DFT results

crystal & symmetry & case & theory & result \\
\hline
CdGd3O & R-3m & - & PBEsol & stiffness matrix element C33 138.6 GPa; stiffness matrix element C44 51.36 GPa; maximum phonon frequency at Γ (simulation cell) 385.6 cm^-1; maximum local spin moment 6.947 μ_B; ν (Hill average) 0.251; polycrystalline longitudinal elastic wave velocity v_l 3.960 km/s \\
trigonal O₆Sn₂Ti & P3̄1m, no. 162 & - & r2SCAN & stiffness matrix element C33 266.3 GPa; stiffness matrix element C44 146.3 GPa; ν (Hill average) 0.272; polycrystalline longitudinal elastic wave velocity v_l 7.674 km/s; shear sound speed (polycrystalline) 4.297 km/s; elastic Debye temperature θ_D 634.1 K \\
trigonal Mg₂SeTe₅Zn₄ & P3m1, no. 156 & cell parameters taken from Cd₂Zn₄SeTe₅ & PBEsol & stiffness matrix element C33 84.55 GPa; stiffness matrix element C44 13.81 GPa; ν (Hill average) 0.323; polycrystalline longitudinal elastic wave velocity v_l 3.725 km/s; shear sound speed (polycrystalline) 1.906 km/s; elastic Debye temperature θ_D 207.4 K \\
tetragonal CaO₉Ta₇ & P4/mmm, no. 123 & cell parameters taken from BaTa₇O₉ & r2SCAN & stiffness matrix element C33 348.0 GPa; stiffness matrix element C44 72.26 GPa; ν (Hill average) 0.266; polycrystalline longitudinal elastic wave velocity v_l 5.756 km/s; shear sound speed (polycrystalline) 3.249 km/s; elastic Debye temperature θ_D 459.8 K \\
hexagonal Ba₂CuPtSb₂ & P6̄m2, no. 187 & - & PBEsol & stiffness matrix element C33 73.46 GPa; stiffness matrix element C44 27.06 GPa; ν (Hill average) 0.293; polycrystalline longitudinal elastic wave velocity v_l 3.547 km/s; shear sound speed (polycrystalline) 1.918 km/s; elastic Debye temperature θ_D 208.6 K \\
TaS2 & R-3m & - & r²SCAN+D3(BJ) & stiffness matrix element C33 52.38 GPa; stiffness matrix element C44 10.94 GPa; ν (Hill average) 0.243 \\
LiSr2AgP2 & P-6m2 & on the lattice of LiBa2AgP2 & PBEsol & stiffness matrix element C33 56.40 GPa; stiffness matrix element C44 21.55 GPa; ν (Hill average) 0.177; polycrystalline longitudinal elastic wave velocity v_l 4.200 km/s; shear sound speed (polycrystalline) 2.632 km/s; elastic Debye temperature θ_D 294.9 K \\
H4NI & P4/nmm & - & LDA & stiffness matrix element C33 23.67 GPa; stiffness matrix element C44 8.33 GPa; ν (Hill average) 0.246 \\
Y2Sb2Te3 & R-3m & - & rVV10 & stiffness matrix element C33 44.48 GPa; stiffness matrix element C44 8.77 GPa; ν (Hill average) 0.374; polycrystalline longitudinal elastic wave velocity v_l 2.343 km/s; shear sound speed (polycrystalline) 1.050 km/s; elastic Debye temperature θ_D 109.1 K \\
trigonal Al₄As₆BGa & P3m1, no. 156 & - & PBEsol & stiffness matrix element C33 162.2 GPa; stiffness matrix element C44 37.68 GPa; ν (Hill average) 0.267; empirically estimated Vickers hardness 6.347 GPa; polycrystalline longitudinal elastic wave velocity v_l 5.658 km/s; shear sound speed (polycrystalline) 3.189 km/s \\
trigonal Ir₃MoSi₅ & P3m1, no. 156 & - & HSE06 & stiffness matrix element C33 368.9 GPa; stiffness matrix element C44 58.11 GPa; ν (Hill average) 0.365; polycrystalline longitudinal elastic wave velocity v_l 5.650 km/s; shear sound speed (polycrystalline) 2.606 km/s; elastic Debye temperature θ_D 350.2 K \\
V5Mo2 & I4/mmm & - & PBEsol & stiffness matrix element C33 332.8 GPa; stiffness matrix element C44 37.86 GPa; ν (Hill average) 0.372; polycrystalline longitudinal elastic wave velocity v_l 6.213 km/s; shear sound speed (polycrystalline) 2.807 km/s; elastic Debye temperature θ_D 394.6 K \\
tetragonal AsY₂ & P4/nmm, no. 129 & - & PBEsol & stiffness matrix element C33 180.8 GPa; stiffness matrix element C44 46.30 GPa; ν (Hill average) 0.229; polycrystalline longitudinal elastic wave velocity v_l 4.872 km/s; shear sound speed (polycrystalline) 2.887 km/s; elastic Debye temperature θ_D 330.7 K \\
NbRu2Al3 & P4/mmm & - & r2SCAN & stiffness matrix element C33 271.5 GPa; stiffness matrix element C44 125.0 GPa; ν (Hill average) 0.261; polycrystalline longitudinal elastic wave velocity v_l 6.785 km/s; shear sound speed (polycrystalline) 3.856 km/s; elastic Debye temperature θ_D 524.6 K \\
Rh3CuAl4 & P4/mmm & - & r2SCAN & stiffness matrix element C33 280.6 GPa; stiffness matrix element C44 122.1 GPa; ν (Hill average) 0.268; polycrystalline longitudinal elastic wave velocity v_l 6.606 km/s; shear sound speed (polycrystalline) 3.717 km/s; elastic Debye temperature θ_D 521.8 K \\
YNiAl4Ga2 & R-3m & - & PBEsol & stiffness matrix element C33 128.7 GPa; stiffness matrix element C44 42.69 GPa; ν (Hill average) 0.290; polycrystalline longitudinal elastic wave velocity v_l 5.608 km/s; shear sound speed (polycrystalline) 3.048 km/s; elastic Debye temperature θ_D 384.3 K \\
NiAs-type magnesium selenide & P6₃/mmc, no. 194 & - & r2SCAN & stiffness matrix element C33 150.4 GPa; stiffness matrix element C44 30.23 GPa; ν (Hill average) 0.262; polycrystalline longitudinal elastic wave velocity v_l 5.287 km/s; shear sound speed (polycrystalline) 3.003 km/s; elastic Debye temperature θ_D 362.8 K \\
rhombohedral Ag₄Al & R3̄m, no. 166 & - & r2SCAN & stiffness matrix element C33 170.8 GPa; stiffness matrix element C44 27.67 GPa; ν (Hill average) 0.365; polycrystalline longitudinal elastic wave velocity v_l 4.014 km/s; shear sound speed (polycrystalline) 1.848 km/s; elastic Debye temperature θ_D 241.5 K \\
hexagonal CSV₂ & P6₃/mmc, no. 194 & - & PBEsol & stiffness matrix element C33 352.0 GPa; stiffness matrix element C44 147.7 GPa; ν (Hill average) 0.263; polycrystalline longitudinal elastic wave velocity v_l 8.325 km/s; shear sound speed (polycrystalline) 4.722 km/s; elastic Debye temperature θ_D 704.9 K \\
tetragonal Ga₄HgInSe₈ & P4̄2m, no. 111 & - & PBEsol & stiffness matrix element C33 37.54 GPa; stiffness matrix element C44 15.14 GPa; ν (Hill average) 0.347; polycrystalline longitudinal elastic wave velocity v_l 2.829 km/s; shear sound speed (polycrystalline) 1.371 km/s; elastic Debye temperature θ_D 155.1 K \\
trigonal C₆Ge₃NbTa₂ & P3m1, no. 156 & - & PBEsol & stiffness matrix element C33 361.5 GPa; stiffness matrix element C44 34.94 GPa; ν (Hill average) 0.331; polycrystalline longitudinal elastic wave velocity v_l 6.018 km/s; shear sound speed (polycrystalline) 3.028 km/s; elastic Debye temperature θ_D 429.8 K \\
trigonal C₂Mg₂TaTi₃ & P3m1, no. 156 & - & r2SCAN & stiffness matrix element C33 191.2 GPa; stiffness matrix element C44 41.69 GPa; ν (Hill average) 0.249; polycrystalline longitudinal elastic wave velocity v_l 6.096 km/s; shear sound speed (polycrystalline) 3.522 km/s; elastic Debye temperature θ_D 467.3 K \\
tetragonal Ir₈Mo & I4/mmm, no. 139 & - & PBEsol & stiffness matrix element C33 619.1 GPa; stiffness matrix element C44 284.1 GPa; ν (Hill average) 0.239; polycrystalline longitudinal elastic wave velocity v_l 5.700 km/s; shear sound speed (polycrystalline) 3.337 km/s; elastic Debye temperature θ_D 455.6 K \\
hexagonal CuSr & P6₃/mmc, no. 194 & - & r2SCAN & stiffness matrix element C33 38.61 GPa; stiffness matrix element C44 6.84 GPa; ν (Hill average) 0.296; polycrystalline longitudinal elastic wave velocity v_l 3.222 km/s; shear sound speed (polycrystalline) 1.734 km/s; elastic Debye temperature θ_D 183.2 K \\